Calculated properties

* Hf6OsBi2 [P-62m]: r2SCAN meta-GGA density 14.12 g/cm³, energy above competing phases 9 meV/atom, cohesive energy 5.95 eV/atom, states at Fermi level 0.58 per eV per atom
* ThCr2Si2-type LaNi2As2: r2SCAN meta-GGA density 7.78 g/cm³, cohesive energy 4.69 eV/atom, states at Fermi level 0.50 per eV per atom
* NaGaS [Cmcm]: r2SCAN meta-GGA density 3.32 g/cm³, cohesive energy 3.23 eV/atom
* Sr2TlN [Cmcm]: r²SCAN+rVV10 density 6.34 g/cm³, energy above competing phases -23 meV/atom, cohesive energy 3.41 eV/atom, states at Fermi level 0.41 per eV per atom
* PrNiO3 [R-3c]: r2SCAN meta-GGA density 7.42 g/cm³, energy above competing phases -111 meV/atom, states at Fermi level 0.11 per eV per atom
* triiron silicide [Pm-3m]: GGA-PBE density 7.13 g/cm³, energy above competing phases 61 meV/atom, cohesive energy 5.08 eV/atom, states at Fermi level 0.71 per eV per atom; vs measured: Fe3Si (Fm-3m): density 7.191 g/cm³ (single crystal, 293 K)
* Ca2In [Pnma]: r²SCAN+rVV10 density 3.41 g/cm³, energy above competing phases 0 meV/atom, cohesive energy 2.82 eV/atom, states at Fermi level 0.65 per eV per atom
* Ag2AlBSe4 [I-4]: r²SCAN+rVV10 density 5.49 g/cm³, energy above competing phases 33 meV/atom, cohesive energy 3.81 eV/atom
* LiMgCdIn [R-3m]: r2SCAN meta-GGA density 5.05 g/cm³, energy above competing phases 95 meV/atom, cohesive energy 1.84 eV/atom, states at Fermi level 0.27 per eV per atom
* Sc3IF8 [P4/mmm]: r2SCAN meta-GGA density 3.06 g/cm³, energy above competing phases 26 meV/atom, cohesive energy 5.62 eV/atom
* Li6MgO4 [P42/nmc]: r2SCAN meta-GGA density 2.21 g/cm³, energy above competing phases 19 meV/atom, cohesive energy 4.19 eV/atom
* CsNa2Li2Cl5 [Amm2]: r2SCAN meta-GGA density 2.38 g/cm³, energy above competing phases 45 meV/atom, cohesive energy 3.33 eV/atom
* YNiIr3Zn [P-6m2]: r2SCAN meta-GGA density 13.52 g/cm³, energy above competing phases 93 meV/atom, cohesive energy 5.71 eV/atom, states at Fermi level 0.73 per eV per atom
* UB6 [Pm-3m]: r2SCAN meta-GGA density 7.35 g/cm³, energy above competing phases 40 meV/atom, cohesive energy 6.48 eV/atom, states at Fermi level 0.60 per eV per atom
* BaPb2S3 [Immm]: r²SCAN+rVV10 density 6.33 g/cm³, energy above competing phases 10 meV/atom, cohesive energy 4.20 eV/atom
* SrCu2O3 [Pmmm]: rev-vdW-DF2 density 5.52 g/cm³, energy above competing phases 37 meV/atom, states at Fermi level 0.22 per eV per atom
* CsUTaO6 [Pnma]: r2SCAN meta-GGA density 6.83 g/cm³, energy above competing phases -13 meV/atom, cohesive energy 6.56 eV/atom
* La2RuN3 [Immm]: GGA-PBEsol density 7.80 g/cm³, states at Fermi level 0.71 per eV per atom
* CsScW2O8 [P-3m1]: r2SCAN meta-GGA density 4.65 g/cm³, cohesive energy 6.32 eV/atom
* MgIBr [P3m1]: rev-vdW-DF2 density 4.19 g/cm³, energy above competing phases 22 meV/atom
* Nb4CoP [P4/mcc]: r²SCAN+rVV10 density 8.24 g/cm³, energy above competing phases 71 meV/atom, cohesive energy 6.40 eV/atom, states at Fermi level 0.76 per eV per atom; vs measured: density 8.2 g/cm³ (Nb4CoSi type, X-ray density, X-ray diffraction)
* marcasite FeS2 [Pnnm]: r²SCAN+rVV10 density 4.97 g/cm³, energy above competing phases -141 meV/atom, cohesive energy 4.26 eV/atom; vs measured: density 4.9 g/cm³ (marcasite), cohesive energy 3.92 eV per atom (marcasite)
* CaPdZn [Pnma]: r2SCAN meta-GGA density 5.88 g/cm³, energy above competing phases -16 meV/atom, cohesive energy 3.20 eV/atom, states at Fermi level 0.35 per eV per atom
* Li3(OH)2I [Cmcm]: r²SCAN+D4 density 2.37 g/cm³
* SrCu2O2 [I41/amd]: r2SCAN meta-GGA density 5.61 g/cm³, energy above competing phases 29 meV/atom, cohesive energy 4.58 eV/atom; vs measured: density 5.54 g/cm³ (single crystal, X-ray density, X-ray diffraction)
* cesium hydride [P-6m2]: r²SCAN+rVV10 density 3.68 g/cm³, cohesive energy 1.83 eV/atom; vs measured: CsH (Fm-3m): cohesive energy 82.7 kcal/mol (298 K); CsH (cubic, Fm-3m): density 3.42 g/cm³ (298 K)
* LiMgGa [Pnma]: GGA-PBEsol density 3.23 g/cm³, states at Fermi level 0.24 per eV per atom
* Cd2P3Cl [C2/c]: r²SCAN+rVV10 density 4.41 g/cm³, energy above competing phases -8 meV/atom, cohesive energy 2.93 eV/atom
* CaAl2As2 [R-3m]: r²SCAN+rVV10 density 3.51 g/cm³, energy above competing phases 34 meV/atom, cohesive energy 3.98 eV/atom
* Mg4Cd2In2Te [P-3m1]: r2SCAN meta-GGA density 5.19 g/cm³, energy above competing phases 226 meV/atom, cohesive energy 1.88 eV/atom, states at Fermi level 0.39 per eV per atom
* KBiO2 [C2/c]: GGA-PBEsol density 6.20 g/cm³
* alpha-germanium selenide [Pnma]: rev-vdW-DF2 density 5.39 g/cm³, energy above competing phases 9 meV/atom; vs measured: density 5.6 g/cm³